Calculated properties

At the one-shot HSE06 on r2SCAN+rVV10 orbitals and geometries level, a slab model of the tetragonal HfO2 (101) surface (P42/nmc, free-standing, 6 cation layers) (3.6 × 3.6 × 5.2 Å cell setting, adsorbate-free, 1 Hf-site Be dopant(s) and 1 vacant O site(s) per 45 Å² cell, dopants at mid-thickness) (remark: not checked against measurements; the doped film is only metastable) shows a solution energy (taking up wurtzite BeO and giving off monoclinic HfO2) of 2.906 eV per Be.